When the reaction O-H* + Si(OH)(OtBu)3 → O-Si(OH)(OtBu)2* + tBuOH (Si(OH)(OtBu)3 = tris(tert-butoxy)(hydroxy)silane) on methylated amorphous SiO₂ as a model for SiOCH, with 2.8 Si–CH₃ nm⁻² and 1.4 OH nm⁻² (1.45 nm² cell, gas at 10 Pa) is calculated with transition-state theory on HSE06-D3(BJ)//r2SCAN+rVV10 (remark: r2SCAN+rVV10 missed its lab check on sticking probabilities; one patch of a glass that a learned potential made; the slab may have a lower form), the log10 of the net rate per site in s⁻¹ at 150 °C, ignoring competing reactions is -5.4, the log10 of the net rate per site in s⁻¹ at 250 °C, ignoring competing reactions is -5.2, the log10 of the net rate per site in s⁻¹ at 350 °C, ignoring competing reactions is -5.0 and the log10 of the net rate per site in s⁻¹ at 450 °C, ignoring competing reactions is -4.9.